Within r²SCAN, NaCu₃Sn₂O₆ (C2/m, no. 12) is found to have a magnetization M of 0.00 Bohr magnetons per atom.

Within r²SCAN+rVV10, Ba3Sr(O2)4 (C2/m) is found to have a ΔHf of -2.15 eV atom⁻¹.

Sr₅V₃O₁₃ (P6₃/m, no. 176) (element: V) was studied in PBEsol+U+V (U and V by linear response), where its maximum atomic moment m_max within PBEsol+U+V equals 0.86 Bohr magnetons.

Within HSEsol, Cd16Ge15As32Te (P-4) is found to have a V/N of 25.1 Å3/atom.

Ni2CuGa (P-3m1) was studied in r²SCAN, where its ΔHf equals -0.23 eV atom⁻¹.

eta-Ti₃N₂ (R3̄m, no. 166) was studied in r²SCAN, where its magnetization M equals 0.00 Bohr magnetons per atom.

Within HSEsol, KLiCu₂Si₄O₁₂ (C2/m, no. 12) is found to have a theoretical direct band gap of 2.99 eV, a mass per unit volume of 3.40 g/cc and an energy relative to competing phases of 60 meV per atom.

Within r²SCAN+U, Ni₈CrNb₁₅O₄₈ (P1, no. 1) is found to have a modulus of elasticity in shear of 74 GPa and a Young's modulus E of 191 GPa.